Calculated properties

When Ti at the Hf position adjacent to the N interstitial (Ti(Hf)–N(i)) in m-HfO2 (charge +2, spin 1/2, about C1 symmetry, nucleus: Hf with 7 O at 2.06 to 2.28 Å and 1 N at 2.43 Å, 2.43 Å from the atom with the most spin) is calculated with DFT-HSE06 (remark: the isotropic part lacks core polarization), the ¹⁷⁷Hf isotropic hyperfine parameter a_iso is -7.47 MHz and the ¹⁷⁷Hf anisotropic hyperfine parameter b (A∥ = a + 2b) is -0.59 MHz.